RPBE against the same mixture relaxed again predicts that HfCo2B2 (I4/mmm, No. 139) (compare: mixture) has an energy in RPBE above the mixture of its competing phases of -60 meV per atom.
RPBE against the same mixture relaxed again predicts that Pt3Sn2 (Cmcm, No. 63) (compare: mixture) has an energy in RPBE above the mixture of its competing phases of 27 meV per atom.